Calculated properties

Compound	Space group	System	Theory	Computed band gap [eV]	measured
ordered InAs0.2Sb0.8	R3m	-	LDA	0.0	-
Ga2BAl3N6	P31m	biaxially strained by +1% in the (0001) plane	HSE06@PBE	4.6	-
B1 cadmium monosulfide	-	-	GW (G0W0 from PBEsol)	0.8	CdS (P63mc): band gap = 2.41 eV
Rb2PbClF6	Fm-3m	-	TPSS	0.0	-
tetragonal calcium titanium trioxide	-	+1.5% strain applied along the [100] axis	r²SCAN	2.6	unstrained CaTiO3 (perovskite, Pnma): band gap = 3.5 eV (approximate)
In2GaAlO6	R3	-	GW (G0W0 from PBE)	3.7	-
antifluorite Rb2Se	Fm-3m	at 4 GPa	WC	2.1	-
strontium lanthanum tin oxide (SrLa2SnO6)	P21/c	at 3 GPa	HSE06@PBE	3.5	-